Task: estimate the PBEsol result for O-doped Ir Σ5 (210)[001] symmetric tilt grain boundary (fcc) (solute concentration at the boundary of 1 atom/0.83 nm²) (remark: the same calculation in r2SCAN missed its lab check).
Answer: segregation energy from a substitutional site in bulk Ir (negative if bound) (most stable site) -1.55 eV